1. ABC-type thermal ALD process MeCpRh(CHD) → O₃ → H₂ for Rh on Rh(111), doses: 10 Pa for 2 s then 100 Pa for 10 s then 100 Pa for 10 s, with 5 s purges, chd: 1,3-cyclohexadiene: a mean-field microkinetic model on rev-vdW-DF2 (worse than guessing on published processes) (remark: this model missed its lab check; the model has no sink for the precursor's carbon, so any that stays limits growth; the precursor may go on decomposing, so the real window may end far lower; the film may be impure) lowest temperature of the ALD window (scanned from 50 to 400 °C) 100 °C
2. thermal ALD of Ir on Ir(100) from Ir(hfac)(CO)2, then NH3, doses: 10 Pa for 2 s then 100 Pa for 10 s, with 5 s purges, hfac: hexafluoroacetylacetonate: a mean-field microkinetic model on rev-vdW-DF2 (worse than guessing on published processes) (remark: this model missed its lab check; the model has no sink for the precursor's carbon, so any that stays limits growth; rests on which adsorbates are assumed to crowd each other; the precursor may go on decomposing, so the real window may end far lower; the film may be impure) lowest temperature of the ALD window (scanned from 50 to 400 °C) 350 °C
3. NiCl₂ + O₂ + NH₃ thermal ALD of Ni on an Ni(111) substrate, reactants dosed in the order listed, doses: 10 Pa for 2 s then 100 Pa for 10 s then 100 Pa for 10 s, with 5 s purges: a mean-field microkinetic model on rev-vdW-DF2 (worse than guessing on published processes) (remark: this model missed its lab check; growth may be false or begin too cold, as the functionals may put it too far downhill; may miss an oxide, with no Hubbard U; saturation is unsure, as dense layers rebuild the surface; rests on which adsorbates are assumed to crowd each other; the precursor would condense; the film may be impure; by-products leave only because the model's crowding weakens their binding; near this end, growth may be false, as a reactant would probably just condense) lowest temperature of the ALD window (scanned from 50 to 400 °C) 275 °C